Simulation summary

Crystal, Symmetry, Case, Theory, net spin magnetization summed over all Al sites [electrons], net spin magnetization summed over all H sites [electrons], net spin magnetization summed over all N sites [electrons], net spin magnetization summed over all O sites [electrons]
α-Al2O3, R-3c, "N on O's site next to interstitial H, charge +1, spin 1/2, about C1 symmetry", PBEsol on HSE06 geometries, 0.03, 0.03, 0.51, 0.43